Calculated properties

We ran DD-PBE0 on HSE06 geometries on the Zr-Y pair (ZrAl–YAl) in wurtzite AlN in No. 186 (charge 0, spin 1/2, about Cs symmetry, nucleus: Al with 4 N at 1.87 to 1.93 Å, 3.0 Å from the atom with the most spin) (remark: the isotropic part lacks core polarization) and found that its isotropic ²⁷Al hyperfine coupling a is 29.2 MHz and its axial ²⁷Al hyperfine coupling b (A∥ = a + 2b) is 0.90 MHz.
We ran PBEsol on HSE06 geometries on Cd incorporated on the Al sublattice (CdAl) in sapphire (Al<sub>2</sub>O<sub>3</sub>) (charge 0, spin 1/2, about C1 symmetry, nucleus: Al with 6 O at 1.84 to 1.97 Å, 1.89 Å from the atom with the most spin) (remark: the isotropic part lacks core polarization) and found that its isotropic ²⁷Al hyperfine coupling a is -7.03 MHz and its axial ²⁷Al hyperfine coupling b (A∥ = a + 2b) is 0.28 MHz.